compound & method & remark & result \\
\hline
KTaO3/PbHfO3 on NdScO3(001) & a dielectric-dependent hybrid with spin–orbit coupling & - & VBM of the first layer relative to the second layer -0.832 eV; calculated bandgap of the first layer 3.72 eV; calculated bandgap of the second layer 3.10 eV \\
Zn0.875Cd0.125O/Zn0.9375Mg0.0625O interface, strained to GaN (0001) & HSE06 with spin–orbit coupling & this method failed a lab check: barrier for holes & VBM of the first layer relative to the second layer 0.0944 eV \\